First-principles data

Compound  Symmetry  Case  Theory  Remark  Result
diamond cubic Si  Fd-3m  interstitial Fe  r2SCAN  -  r_min(Fe–Si), charge state q = +1 2.39 Å
W5Si3  I4/mcm  C on Si's site, the 4a Si site  RPBE + defect scattering theory  not checked against measurements; may not be converged with the cell's size; spin-orbit coupling would change it  Δρ0,avg/c in the dilute limit 37.0 μΩ cm per at.%
B2 adsorbed on Al/Sc-terminated Al3Sc(111)  -  -  rev-vdW-DF2  this method missed its lab check; the surface itself rearranges; an adsorbed atom has sunk below the surface  energy of formation from BH3(g) and H2(g) -1.59 eV
polar orthorhombic ZrO2 (space group 29) with cation-site Ga at 6.25% and compensating O vacancies on 1.56% of the O sublattice  -  (111) film, +2% biaxial strain, one Zr30Ga2O63 SQS  PBEsol  not checked against measurements  lattice parameter a 5.294 Å; lattice constant b 5.073 Å; cell length c 5.088 Å
amorphous-phase InGaZnO4  -  Ga atom (neighbours O at 1.80, 1.84, 1.88 and 1.89 Å; nearest metal Ga at 2.71 Å), sample 7, generated by quenching, no defect introduced  HSE06 ΔSCF on r²SCAN geometries  not checked against measurements; a learned potential made the glass  Ga 2p core-level binding energy shift relative to the Ga average in the defect-free film 0.67 eV
a Si dangling bond (backed by three O) near the interface of SiO2 on Si(001)  -  3.1 Å into the amorphous SiO2 from interface 1  HSE06  one site in one model  net spin moment, q = 0 1 Bohr magnetons; shortest bond length of the Si atom, to O, charge state 0 1.62 Å; Q(Si) from IAO analysis, charge state 0 1.40 e; peak single-atom spin from Hirshfeld population analysis, on Si, in the 0 charge state 0.72 Bohr magnetons
Rh–Xe pair (neutral atoms, isolated)  -  lowest-energy electronic solution found, classical scattering integral over the repulsive part of the pair potential, energy as ECM  scalar-relativistic MP2  not checked against measurements  momentum-transfer cross section at 100 eV 5.38 Å²; momentum-transfer cross section at 300 eV 3.54 Å²; momentum-transfer cross section at 1000 eV 2.00 Å²; momentum-transfer cross section at 3000 eV 1.09 Å²
gas-phase reaction Al(dmap)I2 → Al(CH3N(CH2)CH2CH(CH3)O)I + HI  -  dmap: 1-dimethylamino-2-propoxide  PBE0-D3(BJ)  a bond opens before this saddle, over an unknown barrier  transition-state imaginary frequency, given as a positive number 67 cm^-1; length of the breaking C-H bond in the transition state 1.912 Å; length of the breaking Al-I bond in the transition state 3.395 Å; I-H separation at the saddle point for the nascent bond 1.706 Å
the gas-phase dissociative ionization e⁻ + Y(iPr-fmd)2 → Y(iPr-fmd)⁺ + iPr-fmd + 2 e⁻  -  iPr-fmd: N,N'-diisopropylformamidinato  ωB97M-V//ωB97X-D3(BJ)  not checked against measurements  thermodynamic energy threshold E_thr at 0 K 9.62 eV
O2 on rutile TiO2(110) with a fluorinated surface of 5.2 terminal and 5.2 bridging F per nm²  -  0.87 intact molecules per nm²  r²SCAN+rVV10  the surface is metastable, as it has a lower form  surface distortion energy 0.00 eV; distortion energy of the adsorbate, E_dist,ads 0.00 eV; interaction energy of the deformed adsorbate and surface -0.13 eV; nonlocal vdW term of the adsorption energy -0.08 eV; ΔZPE_ads 0.02 eV; highest harmonic ν̃ of the adsorbate 1626 cm^-1
the reaction cyclo[C(C(CH3)2)CHCHC(CH3)CHCH]* → cyclo[C(C(CH2)(CH3))CHCHC(CH3)CHCH]* + H* on Ru(0001)  -  -  harmonic transition-state theory on r²SCAN+rVV10//rev-vdW-DF2  the same calculation in rev-vdW-DF2 missed its lab check on barriers  log₁₀ of the forward rate constant kf (s⁻¹) at 200 °C 7.0; log₁₀ of the forward rate constant kf (s⁻¹) at 300 °C 8.1; log₁₀ of the forward rate constant kf (s⁻¹) at 400 °C 8.9; log10 kb (s⁻¹ per site, unit coverages) at 300 °C 2.1
interstitial H in amorphous In-Ga oxide (In:Ga = 1:2)  -  180-atom sample no. 7  r2SCAN  a learned potential made the glass; not checked against measurements  average relative energy across all O sites, with the most stable configuration found as zero, charge +1 0.89 eV; σE over all O sites, q = +1 0.40 eV
bixbyite In2O3  Ia-3, #206  Re-for-In substitution, lowest formation energy configuration for each q  DD-r²SCAN  the supercell may bias an open shell's anisotropy; not checked against measurements  min. slope of formation energy vs. (001) biaxial tensile strain across orientational variants of the defect, q = +3, EF = VBM -43 meV/%; upper bound over defect orientations of the formation energy change per unit tensile biaxial strain in the (001) plane, charge +3, Fermi level at VBM 0 meV/%; strain sensitivity of the defect formation energy under [110] uniaxial tensile stress, signed minimum over orientations (q = +3, Fermi level at VBM) -20 meV/%; upper limit over orientations of the formation energy vs. tensile strain slope, uniaxial stress along [110], charge +3, Fermi energy at the valence band edge 0 meV/%
Co on Ir(111) in pseudomorphic registry  -  -  r²SCAN+rVV10  this method missed its lab check on wetting  adsorption energy per atom of the first monolayer, free-atom reference (positive = exothermic) 4.84 eV; energy of the substrate-capped first monolayer relative to the uncapped overlayer, per film atom -0.21 eV
zinc-blende AsIn  -  Se-for-As substitution, N_defect = 1e20 cm^-3, charge state +1, free-carrier scattering omitted  r²SCAN + T-matrix and Boltzmann transport  this method missed its lab check on dopants that give free carriers; the defect's scattering is probably a little low; the host's gap nearly or wholly closes in this functional  mean phonon scattering rate at 0.5 THz due solely to defect-induced IFC changes 0.0072 ns⁻¹; mean phonon scattering rate at 1 THz due solely to defect-induced IFC changes 0.47 ns⁻¹; mean phonon scattering rate at 1.5 THz due solely to defect-induced IFC changes 8.0 ns⁻¹; mean phonon scattering rate at 2 THz due solely to defect-induced IFC changes 5.2 ns⁻¹
Rh(CF3C(O)CC(CF3)O)(CO)2 on Rh(111)  -  -  rev-vdW-DF2  this method missed its lab check  formation energy relative to Rh(s), CH4(g), H2O(g), HF(g) and H2(g) 11.52 eV
IrO2  P42/mnm  dissolved W, rich limits set by the pure elements or spontaneous vacancies, ignoring other compounds  r2SCAN  this method missed its lab check; this route is in doubt  Q (V_Ir mechanism, equilibrium, Ir-rich, from the most stable site) 7.53 eV; equilibrium activation energy for diffusion by the Ir vacancy mechanism, relative to its most stable site (O-rich limit) 4.68 eV
α-AlF3(01-12) plus one AlF3 unit  -  ligand transfer F* + AlCl(CH3)2 → CH3* + AlFCl(CH3), which hands CH3 to the added Al atom (originally bonded to 5 F; already with 2 CH3 in place of as many F), 1.92 nm^2 surface supercell  rev-vdW-DF2//r²SCAN+rVV10  r2SCAN+rVV10 missed its lab check on barriers; a higher saddle may lie on the way; other bonds change too  reverse activation barrier relative to the adsorbed products 1.28 eV; max_(i<j) (Ej − Ei) along the reaction path, including desorption 2.06 eV
polar orthorhombic (Pca21) Hf0.5Zr0.5O2 with Bi on 18.8% of the cation sites and compensating vacancies on 4.69% of the O sites  -  stress-free, one quasi-random Hf13Zr13Bi6O61 cell  r²SCAN+rVV10  -  average transverse effective charge Z*T of Bi 4.59 e; average transverse effective charge Z*T of Hf 5.32 e; average transverse effective charge Z*T of Zr 5.35 e; average transverse effective charge Z*T of O -2.73 e
the gas-phase dissociative electron attachment e⁻ + PdBr2 → PdBr + Br⁻  -  -  CCSD(T)//ωB97X-D3(BJ)  not checked against measurements  thermodynamic energy threshold E_thr at 0 K -1.34 eV
bare Ir(111)  -  C atom (bonded to O and Co, and to 3 Ir of the surface) of intact adsorbed CoCp(CO)2, coverage 0.98 per nm²  PBEsol ΔSCF on r²SCAN+rVV10 geometries  not checked against measurements; partly dissociated, with a bond stretched by over 18%; at best metastable, as a reacted form is lower  C 1s binding energy shift vs. C bound to O and Co in gaseous CpCo(CO)2 (adsorbate-free surface's work function added) -1.91 eV
one Ga atom on defect-free freestanding single-layer 1T-HfSe2  -  adsorption configuration, supercell of 48 atoms excluding the adatom  r²SCAN+rVV10  the spin state depends on the k-mesh  top filled electronic level, measured from the vacuum level on the side where the atom sits -4.76 eV; bottom empty electronic level, measured from the vacuum level on the side where the atom sits -4.68 eV
wurtzite BeO  -  interstitial Li atom, net charge +1 e  r2SCAN  -  d(Li–Be) for the 4th–6th nearest Be atoms 2.18 Å; bond-stretching force constant k between Li and its 4th through 6th closest Be atoms 3.3 eV/Å²
O–Mn pair (neutral atoms, isolated)  -  lowest-energy electronic solution found, classical scattering integral over the repulsive part of the pair potential, energy as ECM  scalar-relativistic PBE0  not checked against measurements  momentum-transfer cross section at 100 eV 1.94 Å²; momentum-transfer cross section at 300 eV 1.16 Å²; momentum-transfer cross section at 1000 eV 0.582 Å²; momentum-transfer cross section at 3000 eV 0.247 Å²
polar orthorhombic HfO2 (space group 29) with cation-site Ba at 3.12% and compensating O vacancies on 1.56% of the O sublattice  -  ε_biax = +3%, (111) film, one Hf31BaO63 SQS, monodomain, axes: 1 long, 3 along P (P = 0 in fluorite)  r²SCAN+rVV10  not checked against measurements; functionals disagree widely  piezoelectric modulus d33,f of a laterally clamped film along the surface normal -1.64 pm/V
hydroxylated α-Al2O3(0001), with 15.3 bridging OH per nm², after adsorbing 2.9 HF per nm²  -  removal of one surface atom as H2O(g), 1.37 nm² cell  RPBE//r²SCAN+rVV10  not checked against measurements; a rebuilt layer, which a real surface needn't reach; an upper bound  energy required for removal at the least strongly held site found, any ligands being taken from the surface 0.27 eV
the gas-phase dissociative electron attachment e⁻ + Hhfac → hfac⁻ + H  -  parent molecule: hexafluoroacetylacetone (enol), hfac: the neutral radical of the hexafluoroacetylacetonato ligand  ωB97M-V//ωB97X-D3(BJ)  not checked against measurements  thermodynamic energy threshold E_thr at 0 K 0.18 eV
Au diffusion in the Σ9 symmetric tilt grain boundary of fcc Cu with (221) boundary plane and [1-10] tilt axis  -  -  r2SCAN  this method missed its lab check; may depend on the cell's width  total activation energy for diffusion along [1-10] 0.95 eV; activation energy in the easiest direction minus the bulk value -0.85 eV; effective boundary activation energy with segregation, Qgb + E_seg, minus the bulk activation energy (lowest-Q direction) -1.08 eV
β-Ga2O3  C2/m  Na on Ga's site, charge -1, spin 1/2, on the Ga site with 6 O at a mean 2.00 Å, about C1 symmetry, nucleus: Ga with 4 O at 1.83 to 1.85 Å, 3.16 Å from the atom with the most spin  DD-PBE0 on HSE06 geometries  the isotropic part lacks core polarization  gallium-69 contact hyperfine constant -6.38 MHz; axial hyperfine coupling constant b of ⁶⁹Ga (with A∥ = a + 2b) 0.39 MHz
RuAl(110) (clean surface)  -  N atom (bonded to 3 H, and to Ru of the surface) of intact adsorbed NH3, coverage = 1.00/nm2  r²SCAN on r²SCAN+rVV10 geometries  -  atoms-in-molecules (AIM) charge on N in the ground state -1.19 e; Bader atomic charge q(N) in the core-hole final state, hole charge counted -1.37 e; number of electrons gained by the adsorbate on core-hole formation from Bader analysis, which overestimates the charge transfer 0.47
ferroelectric LiNbO3  R3c, #161  interstitial Ta atom  r²SCAN with HSE06 band edges  a lower state may be missing; the guest may have taken a host atom's site; a further charge may be stable  upper limit of the stable charge-state range 5 e
one sodium atom on an unsupported, defect-free monolayer of 1H-WS2  -  adsorption configuration, supercell of 81 atoms excluding the adatom  r²SCAN+rVV10  the spin state depends on the k-mesh  top filled electronic level, measured from the vacuum level on the side where the atom sits -3.22 eV; bottom empty electronic level, measured from the vacuum level on the side where the atom sits -3.16 eV